DFT results

Q: What does RPBE give for Cu self-diffusion in the Σ5 (210)[001] symmetric tilt GB of fcc Cu (remark: the same calculation in r2SCAN missed its lab check)?
A: The Em^vac along [001] for Cu is 0.25 eV, the Em^vac along [1-20] for Cu is 0.28 eV, the Cu self-interstitial migration energy along [001] is 0.43 eV and the Cu self-interstitial migration energy along [1-20] is 0.63 eV.